Within r2SCAN+rVV10, a free-standing (100) film of 6 cation layers cut from rutile (P42/mnm) TiO2 (2×2 cell, with 1 × (O replaced by 2 Cl) on each face per 54 Å² cell) (remark: not checked against measurements; these methods wrongly put other TiO2 phases below rutile) is found to have a ΔE_f with respect to the bulk rutile (P42/mnm) phase and free HCl and H₂O at 0 K of 253.9 meV per cation.